DFT results

| Compound | Space group | System | Theory | Remark | Result | experiment |
|---|---|---|---|---|---|---|
| HfTiSn2Se2Te6 | P1 | - | r²SCAN+D3(BJ)-ATM | doubtful: it includes the strain energy of another functional's geometry | E_f -0.58 eV atom⁻¹ | - |
| Rb₄NaAgLi₂Te₄ | I-42m | - | HSE | - | calculated VBM–CBM gap 2.52 eV | - |
| Co₅CuAl₄ | P4/mmm | - | PBEsol+SOC | - | magnetic moment 0.08 μB per atom | - |
| WAu₄ | I4/m | +1% uniaxial strain along [100] | GGA-PBEsol | - | strain energy 0.356 meV atom⁻¹; tension-positive uniaxial stress 0.749 GPa | - |
| palmierite-type Ba3Nb2O8 | R-3m | - | HSE | doubtful | orientationally averaged effective hole mass (harmonic average) 2.169 m_0 | - |
| orthorhombic perovskite YScO₃ | - | - | r²SCAN | - | a-axis length 5.724 angstrom; b-axis length 7.925 angstrom; unit-cell parameter c 5.429 angstrom; D_calc 4.904 g/cc; nearest-neighbor distance averaged over all atoms 2.121 angstrom; shortest Sc–neighbor distance in the first coordination shell 2.084 angstrom | density = 4.931 g/cm³ (perovskite, from unit-cell volume) |
| Ca₂TaO₃ | Immm | at 16 GPa | GGA-PBEsol | - | cell volume per atom 11.1 Å^3/atom | - |
| Ti₃Co₂PtSi₃ | Cm | +2% uniaxial strain along [001] | EV93 | - | calculated VBM–CBM gap 0.00 eV | - |
| TiReSe₄ | P2/m | - | vdW-DF | - | electronic density of states near the Fermi level (within about 0.2 eV) 0.526 states/eV per atom | - |
| InSe | I4/mmm | +1% biaxial strain in the (001) plane | r²SCAN | - | a-axis length 4.215 angstrom; unit-cell parameter c 11.45 angstrom; D_calc 6.325 g/cc; nearest-neighbor distance averaged over all atoms 2.636 angstrom; shortest Se–neighbor distance in the first coordination shell 2.636 angstrom; longest Se–neighbour distance in the first coordination sphere 3.355 angstrom | unstrained InSe (phase not stated): density = 5.55 g/cm³ |
| KLi2InF6 | R-3 | - | r²SCAN | - | cell volume per atom 14.8 Å^3/atom | - |
| NaLuTe₂ | R-3m | - | vdW-DF-cx | doubtful: it includes the strain energy of another functional's geometry | E_f -1.30 eV atom⁻¹ | - |
| CeAg₃Sb₂ | P-3m1 | - | SevenNet-0 (machine-learned potential) | - | lowest Γ-point phonon frequency excluding acoustic modes (imaginary reported as negative) 52.94 cm⁻¹ | - |
| CoNiCl6 | P-31m | +3% uniaxial strain along [0001], other dimensions held | rev-vdW-DF2 | - | magnetic moment 0.12 μB per atom | - |
| Pb₄Zr₃O₁₀ | I4/mmm | - | mBJ | - | orientationally averaged effective hole mass (harmonic average) 0.720 m_0; median optical transition energy E_med 6.828 eV | - |
| SrRuSn₃ | I4mm | - | optB88-vdW | - | electronic density of states near the Fermi level (within about 0.2 eV) 0.722 states/eV per atom | - |
| Ga₆AlN₃As₄ | Imm2 | +2.25% shear strain between [010] and [001] | r²SCAN | - | nearest-neighbor distance averaged over all atoms 2.198 angstrom; shortest As–neighbor distance in the first coordination shell 2.365 angstrom; longest As–neighbour distance in the first coordination sphere 2.400 angstrom | - |
| Cs₂SnCl₅Br | I4mm | - | GGA-PBEsol | - | E_f -1.58 eV atom⁻¹ | - |
| Zr₄Ti₄ZnAg₃ | I4mm | - | HSE | - | cell volume per atom 19.0 Å^3/atom | - |
| Cu₅Pt₇ | P3m1 | - | GGA-PBEsol | - | cell volume per atom 13.8 Å^3/atom | - |
| CB₄Cl₆O | R3m | - | DFT-LDA | - | calculated smallest direct gap 3.902 eV | - |
| Sr2Pd3CuBi4 | P-4m2 | - | PET-MAD-S 1.6 (machine-learned potential) | - | E_f -0.55 eV atom⁻¹ | - |
| Cr2CN | P-6m2 | - | PBEsol+DMFT | - | calculated VBM–CBM gap 0.00 eV | - |
| CsOsBr6 | R-3m | at 1 GPa | GGA-PBEsol | doubtful: two programs disagree under PBEsol | magnetic moment 0.37 μB per atom | - |